DFT results

r2SCAN run on PbHfO3 [R3m] finished: static εr = 43.9; vs measured: PbHfO3 (perovskite): static permittivity = 100
r2SCAN run on CsRbAu2F8 [Imm2] finished: static εr = 5.8
PBEsol run on Zn6S3Te2Se [C2] (remark: doubtful) finished: static εr = 10.5
PBEsol run on RbAsTe2 [R3m] (remark: doubtful) finished: static εr = 42.0
PBEsol run on SrV2O6 (strontium metavanadate) [C2/m], external pressure of 6 GPa finished: static εr = 23.5
r²SCAN+D3(BJ) run on CdMg3SeTe3 [R3m], external pressure of 2 GPa finished: static εr = 7.5
PBEsol run on RbKTl2Cl4 [P2/m] finished: static εr = 11.4
PBEsol run on Y2ZnGeN4 [I-4] finished: static εr = 12.7
PBEsol run on CsAgCaTe2 [I-4m2] finished: static εr = 10.6
PBEsol run on Rb2MgI3Cl [Immm] finished: static εr = 10.7
PBEsol run on GeSSe [I212121] finished: static εr = 10.4
r2SCAN run on CsIrTe2 [R-3m], ε_[0001] = +1.5%, uniaxial finished: static εr = 13.4
PBEsol run on RbCdIrBr5Cl [P1] finished: static εr = 6.4
r²SCAN+D3(BJ) run on Ca4H6BrCl [C2/m], (010) plane strained biaxially by -0.75% finished: static εr = 12.3
PBEsol run on Al3BP4 [Amm2] (remark: doubtful) finished: static εr = 11.2
PBEsol run on K2InBiCl6 [R3], applied [11-20]–[0001] shear of +1.12% finished: static εr = 15.0
PBEsol run on Ag2HgO4 [I41/a] (remark: doubtful) finished: static εr = 17.3
r2SCAN run on rocksaline MgMoN2, ε_[0001] = +2%, uniaxial finished: static εr = 15.5
PBEsol run on Al7As6Sb [R3m] (remark: doubtful) finished: static εr = 11.9
PBEsol run on Sc4In3N7 [Immm] finished: static εr = 42.9
PBEsol+D4 run on KHF [C2/m] finished: static εr = 4.8
r2SCAN run on KBiTi2O6 [P4mm] (remark: doubtful: two programs disagree under PBEsol) finished: static εr = 37.1; vs measured: static permittivity = 500 (tetragonal, along c, 298 K)
r2SCAN run on NaZr2N3 [P-3m1] finished: static εr = 36.7
PBEsol run on La2O3 (lanthanum(III) oxide) [Pnma] finished: static εr = 36.1; vs measured: La2O3 (P-3m1): static permittivity = 30 (approximate value)
PBEsol run on CsNaSeF6 [P312] finished: static εr = 8.1
LDA run on antifluorite dimagnesium carbide, (110) plane strained biaxially by +1.5% finished: static εr = 17.0
r2SCAN run on RbAuSeSO8 [P1] finished: static εr = 6.4
PBEsol run on SrCaAuP [F-43m] (remark: doubtful) finished: static εr = 52.8
r2SCAN run on KPtO6I [P312], +1.5% biaxial strain in the (11-20) plane, other dimensions held finished: static εr = 7.1
r²SCAN+D3(BJ)-ATM run on CsIrSe2 [P-3m1] finished: static εr = 11.4
PBEsol+D3(BJ) run on CdZn3SeTe3 [Amm2] (remark: doubtful) finished: static εr = 11.0
r2SCAN run on NaLi2BiBr6 [R-3] finished: static εr = 11.2